Calculated properties

A N_O-N_O pair in zincite (ZnO) (charge -1, spin 1/2, about Cs symmetry, nucleus: Zn with 1 N at 1.93 Å and 3 O at 2.00 to 2.02 Å, 1.93 Å from the atom with the most spin) was studied in PBEsol on HSE06 geometries, where its quadrupole coupling eQVzz/h of ⁶⁷Zn equals -17.8 MHz and its net spin on the atom (in its Voronoi cell) equals 0.009 electrons.